First-principles data

## trigonal tin hafnium titanium oxide SnHfTi2O8 [P3m1]
MACE-MPA-0+D3(BJ) (machine-learned potential) results
enthalpy of formation: -2.73 eV/atom

## monoclinic Al5GaN3P3 [Cm]
DFT-PBE results
a-axis lattice constant: 12.69 angstrom
b: 3.518 angstrom
c-axis length: 8.575 angstrom

## monoclinic hafnium tantalum niobium carbide Hf2Ta2NbC5 [Cm], neutral carbon vacancy defect (v_C) (next to 3 Hf and 3 Nb), supercell of 30 atoms
DFT-PBE results
remark: doubtful: it relaxed to a cell whose proportions differ from the given one's by over 8%
near-Fermi-level density of states (DOS, window half-width ≈ 0.4 eV): 0.249 states/eV per atom

## ε-GaTe [P-6m2], P substituting for Te (site 1 of 2), 1 in 16
PBEsol+D3 results
remark: doubtful: it includes the strain energy of another functional's geometry
substitution energy: 0.58 eV

## cubic Mg-Cd compound MgCd3 [Pm-3m], (111) face, 7.7 Å slab
PBE+D3(BJ) results
workfunction: 3.87 eV

## CdSiBi2 [I-42d]
SevenNet-0 (machine-learned potential) results
enthalpy of formation: 0.31 eV/atom

## Ga2O3 (gallium oxide), (100)-oriented film, approximately 12 Å thick
RPBE results
conduction band minimum below the vacuum level: 4.76 eV

## monoclinic TiZrSiGe [P21/m]
PET-MAD-S 1.6 (machine-learned potential) results
enthalpy of formation: -0.80 eV/atom

## monoclinic Ga4AlScY2N8 [C2/m]
rev-vdW-DF2 results
remark: doubtful: it includes the strain energy of another functional's geometry
mixing enthalpy with respect to R-3m YScGa2N4 and R-3m YAlGa2N4: -0.825 meV/atom

## monoclinic SnSiGe [Cm]
DFT-r2SCAN results
remark: doubtful: it includes the strain energy of another functional's geometry
enthalpy of formation: 0.09 eV/atom

## monoclinic PtIrGeSi [P21/m], (010) face, 3.7 Å slab
DFT-PBE results
calculated E_gap: 0.00 eV

## In2GaAl2As5 [Cm]
DFT-PBE results
a-axis lattice constant: 7.240 angstrom
b: 4.182 angstrom
c-axis length: 17.26 angstrom

## tetragonal strontium silver silicide SrAg2Si2 [I4/mmm], tin dopant on a silicon site (Sn_Si), 1-in-10 replacement
DFT-PBE results
near-Fermi-level density of states (DOS, window half-width ≈ 0.4 eV): 0.320 states/eV per atom

## wolframite InTaO4 [P2/c]
r2SCAN+rVV10 results
enthalpy of formation: -2.68 eV/atom

## AlIn2Ga3N6 [Cm]
DFT-PBE results
volumetric mass density: 5.889 g cm⁻³
average nearest-neighbour interatomic distance: 1.968 angstrom
a-axis lattice constant: 5.753 angstrom
b: 9.969 angstrom
c-axis length: 5.407 angstrom
angle β between the conventional lattice vectors a and c: 90.07 deg

## orthorhombic Pt2GeSi [Pmn21]
DFT-PBEsol results
near-Fermi-level density of states (DOS, window half-width ≈ 0.2 eV): 0.234 states/eV per atom

## MnFeCo [P3m1], (11-20) surface, 4.8 Å film
SevenNet-0 (machine-learned potential) results
γ_surf: 2.37 J/m^2

## tetragonal indium gallium arsenide In2GaAs3 [I-4m2]
DFT (LDA) results
volume: 25.6 Å^3/atom

## rhombohedral Ga5As4Sb [R3m]
SevenNet-0 (machine-learned potential) results
remark: without LO-TO splitting
highest optical phonon frequency at Γ: 217 1/cm

## rhombohedral In2Te3 (indium(III) telluride) [R-3m], 2D form, layer number N = 1
PBE+D3(BJ) results
average nearest-neighbour interatomic distance: 2.929 angstrom
vertical height h between the lowest and highest atoms: 7.067 angstrom
a-axis lattice constant: 4.202 angstrom

## orthorhombic Hf-Ti compound Hf2Ti7 [Amm2], (010) face, 6.8 Å slab
DFT-PBE results
near-Fermi-level density of states (DOS, window half-width ≈ 0.2 eV): 1.911 states/eV per atom

## β-silicon nitride, (0001) face, 7.3 Å slab
DFT-r2SCAN results
valence band maximum below the vacuum level: 6.00 eV

## trigonal magnesium tin bromide MgSn2Br6 [P-31m]
PET-MAD-S 1.6+D3(BJ) (machine-learned potential) results
volume: 31.0 Å^3/atom

## Hf2CN [P4/mmm], neutral Hf vacancy (next to 2 C and 4 N), 32-atom cell, from the pure elements
DFT-PBEsol results
ΔEf: 4.93 eV